Computed values

According to r²SCAN+rVV10, AgTaNbS₄ (P3m1) has an average net Bader charge per Ag atom of 0.42 e, an average net Bader charge per Ta atom of 1.78 e, an average net Bader charge per Nb atom of 1.61 e and an average net Bader charge per S atom of -0.95 e.
At the r2SCAN level, FeCoNiZn (F4̄3m) shows a R(450 nm) of 66 %, a R(550 nm) of 60 %, a R(633 nm) of 55 % and a R(650 nm) of 56 %.
At the r2SCAN level, LaCo₃Si₂ (Imma) shows a main component Vzz of the EFG tensor at La of 26.6 ×10²¹ V/m², an EFG asymmetry parameter η at the La site of 0.15, a modulus of the lanthanum nuclear quadrupole coupling e²Qq/h of 133 MHz, a maximum lanthanum nuclear quadrupole resonance (NQR) frequency of 28.4 MHz, a main component Vzz of the EFG tensor at Si of -2.59 ×10²¹ V/m² and an EFG asymmetry parameter η at the Si site of 0.77.
At the r²SCAN+rVV10 level, InSbS₂ (R3̄m) shows a per-atom electron population of the occupied In(5s) states of 0.9, a normalized first moment of the occupied In 5s projected density of states about EF of -7.10 eV, a per-atom electron population of the occupied In(5p) states of 1.6, a per-atom electron population of the occupied Sb(5s) states of 1.9, a normalized first moment of the occupied Sb 5s projected density of states about EF of -8.67 eV and a per-atom electron population of the occupied Sb(5p) states of 2.8.